We ran PET-OMAD-S (machine-learned potential) on monoclinic WSi3C4 (Cm, monoclinic) (remark: without LO-TO splitting) and found that its highest zone-center phonon is 790 cm-1.
We ran EAM (force field) on MgTiAuAg (F-43m) (remark: without LO-TO splitting) and found that its highest zone-center phonon is 287 cm-1.